First-principles data

[r²SCAN with semicore states] In-Ga-Zn oxide (amorphous, 10:1:1 metal atomic ratio), O atom (bonded to 4 In at 2.11 to 2.35 Å), quenched, defect-free, sample ID 7 (remark: such values missed their lab check; a learned potential made the glass; the sign means little, as η is near 1): oxygen-17 quadrupolar coupling C_Q = -2.40 MHz
[r2SCAN meta-GGA] a Si vacancy with added H near the interface of pseudomorphic Si0.5Ge0.5 on Si(001), 3.4 Å into the Si from interface 1 (remark: one site in one model; the same calculation in HSE06 missed its lab check): (0/-1) charge transition level above the VBM of Si0.5Ge0.5 = 0.09 eV
[LAK on r²SCAN geometries] β-Ga2O3 (C2/m) with Mn on 8.33% of the Ga sites (3.2×10²¹ cm⁻³), periodic array of neutral dopants, site beside 6 O, at the undoped r2SCAN lattice, site symmetry m, no spin-orbit coupling (remark: not checked against measurements; another form is close in energy, and other methods may prefer it): calculated band-centre energy of the second-lowest majority-spin gap-state band, referenced to the VBM = 2.82 eV, calculated bottom of the second majority-spin impurity band from the bottom of the gap, above the valence-band edge = 2.62 eV, calculated top of the second-lowest majority-spin impurity band in the gap above the valence band edge = 2.92 eV, occupancy of the second-lowest majority-spin band of impurity states in the forbidden gap = 0.0 %, fraction of the second-lowest majority-spin impurity band in the gap localized on Mn = 66 %, proportion of the second-lowest in-gap impurity band localised on the neighbours of Mn (majority spin) = 26 %
[PBEsol on rescaled r²SCAN geometries] single B atom inserted into amorphous WN, single configuration, highest saddle point along the easiest infinite (percolating) pathway, N/W/W/W neighbours at 1.46/2.07/2.15/2.39 Å, no zero-point correction (remark: not checked against measurements; an unconverged hop may be higher; for H in metallic glasses such barriers are mostly above the measured ones; a learned potential made the glass): activation energy of permeation per atom, relative to α-rhombohedral B = 1.78 eV
[RPBE ΔSCF on r²SCAN+rVV10 geometries] clean Ru(0001), C atom (bonded to O and S) of intact adsorbed COS, θ = 0.99 nm⁻² (remark: its lab check passed, but had no case like this; at best metastable, as a reacted form is lower): C 1s binding energy (referenced to the Fermi level, calibrated to one measured line) = 286.57 eV
[PBEsol on HSE06 geometries] ferroelectric orthorhombic HfO2, F substitutional on O paired with a Mg substitutional on Hf, charge 0, spin 1/2, on the O site with 3 Hf at a mean 2.10 Å, about C1 symmetry, nucleus: O with 1 Mg at 2.10 Å and 2 Hf at 2.24 to 2.27 Å, with the most spin (remark: this charge is never the stable one; the electron may be partly the host's own): a_iso(¹⁷O) = -23.7 MHz, uniaxial hyperfine constant b of the oxygen-17 nucleus (A∥ = a + 2b) = -90.7 MHz, ¹⁷O NQCC = -9.62 MHz, N↑ − N↓ in the atom's Voronoi cell = 0.615 electrons
[r2SCAN meta-GGA] GaP (space group F-43m, no. 216), O_P at the Ga core of the 30° Shockley partial dislocation, Burgers vector 1/6⟨112⟩, line along ⟨110⟩, glide plane (111), core structure: glide set, with its core atoms paired along the line, one defect per 15.4 Å of line: nearest-neighbour distance of O in the bulk, charge state +1 = 2.02 angstrom, Löwdin charge of O in the bulk, charge state +1 = -0.67 e
[rev-vdW-DF2] CH4/Si-terminated NbSi2(10-12) with an Cl precoverage of 3.9 nm⁻², surface cell area 1.53 nm² (remark: this method missed its lab check on clean surfaces): surface binding energy of the adsorbate, Eb (negative if bound) = -0.16 eV, ΔΔE_ads vs. clean surface (positive = weaker binding) = -0.02 eV
[r²SCAN+rVV10] perovskite (BaTiO3)_8 cell with Bi occupying 1 and Na occupying 1 of the Ba positions, lowest-energy configuration found, zero stress, space group Cm, pseudocubic axes with a ≤ b ≤ c (remark: this method missed its lab check; functionals give different space groups; the cell is polar, so this may be a frozen ferroelectric's response; its force constants are noisier than usual): soft phonon frequency for polarization along a = 47 cm-1, soft-mode frequency (E ∥ b) = 47 cm-1, soft-mode frequency ωs in the c direction = 176 cm-1, Δε_soft/ε_ion along a = 0.52, soft-mode fraction of the ionic dielectric constant along b = 0.52, soft-mode share of the c-axis lattice permittivity = 0.27
[HSE06 hybrid DFT] bixbyite In2O3 (space group Ia-3, no. 206), Zr substitutional on In paired with a F interstitial, charge +1, spin 1/2, on the In site with 6 O at a mean 2.19 Å, about C1 symmetry, nucleus: Zr with 6 O at 2.08 to 2.19 Å and 1 F at 2.09 Å, part of the defect, 2.14 Å from the atom with the most spin (remark: a lower, rearranged state exists; the isotropic part is numerically unsure by about 3 MHz; the isotropic part lacks core polarization): A(⁹¹Zr) principal value (smallest in magnitude) = 8.12 MHz, ⁹¹Zr principal hyperfine coupling constant of intermediate magnitude = 9.03 MHz, A(⁹¹Zr) principal value (largest in magnitude) = 9.70 MHz
[HSE06 ΔSCF on r²SCAN geometries] Ga2O3 with an amorphous structure, Ga atom (neighbours O at 1.86, 1.89, 1.93, 2.00 and 2.01 Å; nearest metal Ga at 2.76 Å; 3.6 Å from the defect) at an O vacancy (charge +2; the missing O was bonded to 3 Ga; nearest metals Ga at 1.6 Å, Ga at 2.0 Å, Ga at 2.1 Å, Ga at 3.6 Å and Ga at 3.6 Å) (remark: not checked against measurements; a learned potential made the glass; includes a lasting rearrangement of the glass; without the cell's charged background, about 0.2 eV higher per unit of positive charge): core-electron binding energy shift ΔCEBE of Ga 2p from the Ga mean in the defect-free film = 0.17 eV
[ωB97X-D3(BJ)] reactant-side complex (gas-phase protolysis, Zr(OH)2F2 + H2O → Zr(OH)3F + HF), spin-zero state: molar entropy at 298 K and 1 bar referenced to the isolated reactants = -140.3 J/(mol K), overall charge on the first reactant's atoms by Hirshfeld (stockholder) partitioning = -0.20 e
[r²SCAN with HSE06 band edges] Al2MgO4 spinel, Ni interstitial (remark: a lower state may be missing): zero-phonon energy for hole capture at a centre of charge +1 = 4.08 eV, Franck–Condon shift for hole capture at charge +1 = 1.78 eV, mean phonon energy Eph for capture of a hole by the +1 charge state = 61 meV, lower-bound estimate of the Huang–Rhys parameter S for hole trapping in charge state +1 = 29.0, ΔEb (classical, nonradiative hole capture, q = +1) = 0.74 eV, full width at half maximum of the emission band at 300 K for hole capture at charge +1 = 0.86 eV
[r²SCAN ΔSCF on r²SCAN+rVV10 geometries] hydroxylated monoclinic ZrO2(-111), with 4.5 bridging OH per nm², C atom (bonded to 3 H and Al; C-Al 1.99 Å) of intact adsorbed AlMe2(OiPr), coverage 0.75 per nm² (remark: its lab check passed, but had no case like this; a bond of the surface opens): binding energy Eb of the carbon 1s level with respect to the vacuum level of the surface without adsorbates (calibrated to one measured line) = 288.06 eV
[r²SCAN+rVV10] H2/H:4H-SiC(0001), with each top-layer Si bonded to a single H, intact molecule, surface coverage 1.02 nm^-2: q_ads (Bader, net) = 0.00 e, adsorption-induced change in vacuum level, ΔE_vac = 0.00 eV
[r²SCAN+rVV10] a shorted capacitor of wurtzite Al0.67Sc0.33N (0001) between Ti-ended TiN(111) electrodes, 8 cation planes thick, ordered alloy with zigzag chains of the rarer cation, rock-salt TiN strained to fit the film, abrupt single-domain model, with 1/3 H added for each outermost cation at its top interface, polarized away from the top interface, planes counted from the interface that the polarization points away from (remark: not checked against measurements; the electrode is strained by up to 5.6%): layer-projected DOS at the Fermi energy, cation layer 7 = 0.0064 per eV per cation, layer-projected DOS at the Fermi energy, cation layer 8 = 0.020 per eV per cation
[DFT (PBEsol)] hydroxylated α-cristobalite SiO2(101) (single silanols, 4.9 OH/nm²), band of the C-C stretch of CH3 bonded to C (mixed with the rock of CH3 bonded to C; skeletal bend at C bonded to three C and N; the highest in wavenumber of 3 such; 4 modes per cell) at the reacting site after the step O-H* + Mo(NtBu)2(NMe2)2 → O-Mo(NtBu)2(NMe2)* + HNMe2, cell area 1.6 nm² (remark: the product may have lower forms): ⟨d⟩ of the stretching bonds = 1.530 angstrom
[r2SCAN meta-GGA] TiSi (space group Pnma), free-standing 1.02 nm diameter [100] nanowire, 36 atoms per repeat, as Ti18Si18 (remark: magnetic here, unlike the bulk, perhaps spuriously; functionals differ widely on its moments): largest local magnetic moment on any atom = 0.55 μB, minimum local magnetic moment (negative if antiparallel to the largest) = -0.21 μB, signed sum of atomic magnetic moments in the 36-atom cell = 1.75 μB
[r2SCAN meta-GGA] Au-doped Σ11 (332)[1-10] symmetric tilt grain boundary in bcc Mo, solute coverage of one atom per 0.93 nm² (remark: not checked against measurements): solute energy at the most stable free-surface site on either side of the fracture, relative to substitutional solution in bulk Mo (negative = segregates) = -2.16 eV
[harmonic transition-state theory on RPBE//rev-vdW-DF2] CH3C(O)CHC(CH2)O* dissociation into CH2C(O)CHC(CH2)O* + H* on ScSi(010) (Sc/Si termination, c < a < b setting): log10 of the forward rate constant in s⁻¹ at 200 °C = 3.2, log10 of the forward rate constant in s⁻¹ at 300 °C = 4.8, log10 of the forward rate constant in s⁻¹ at 400 °C = 5.9, log10 of the reverse rate constant in s⁻¹ at 300 °C, per site at unit coverages = 4.9
[RPBE//rev-vdW-DF2] reaction H2O2* → 2 OH* on Rh(111) precovered with 2.5 Me-amd per nm², 1.57 nm² cell, Me-amd: N,N'-dimethylacetamidinate (remark: any barrier to entering the layer is left out): ETS relative to the gas-phase reactant = 0.09 eV
[HSE06 ΔSCF on r²SCAN+rVV10 geometries] ZnO(10-10) (wurtzite), fluorinated, 11.9 F per square nanometre, Cl atom (in Cl3Ti; bonded to Ti; one of 2 alike) of reacted TiCl4 (split into Cl3Ti (on F, O and Zn) and Cl (on Zn)), θ = 0.75 nm⁻² (remark: not checked against measurements; the surface is metastable, as it has a lower form; other products may be lower): chemical shift ΔEb of the chlorine 2p3/2 binding energy relative to chlorine bonded to titanium in TiCl4 vapour = -0.45 eV
[PBEsol ΔSCF on r²SCAN+rVV10 geometries] clean Ta(110), Si atom (in C6H18N3Si; bonded to 3 N, and to Ta of the surface) of reacted SiH(NMe2)3 (split into C6H18N3Si (on Ta) and H (on Ta)), θ = 0.81 nm⁻² (remark: not checked against measurements; other products may be lower): core-level Si 2p3/2 binding-energy shift (relative to Si bonded to H and 3 N in gaseous SiH(NMe2)3, after adding the adsorbate-free surface's work function) = -0.52 eV
[rev-vdW-DF2] SiCl4 adsorbed on Si-terminated IrSi(011) (axes b < a < c) precovered with 10.2 P per nm², 1.57 nm² cell: longest chlorine-silicon bond length in the adsorbate = 2.04 angstrom